First-principles data

Within MPB, on r2SCAN+rVV10 with the gap of HSE06, famatinite AlGa3As4 is found to have a least pitch of two waveguides at 1550 nm of 1120 nm.
CuAgSb2Se4 (space group #14) was studied in MPB, on r2SCAN with the gap of HSE06, where its least pitch of two waveguides at 1550 nm equals 895 nm.
In2Te3Se2 (space group #12) was studied in MPB, on r2SCAN+rVV10 with the gap of HSE06, where its least pitch of two waveguides at 1550 nm equals 867 nm.
Within MPB, on r2SCAN with the gap of HSE06, GaPtHfLi (space group #216) is found to have a least pitch of two waveguides at 1550 nm of 841 nm.